Pd2As (space group Cmc21), (001) in-plane biaxial strain of -1.2% by PBEsol → calculated band gap 0.0 eV [experiment: unstrained Pd2As (Fe2P type (C22), P-62m): band gap 0 eV (a metal, no gap)]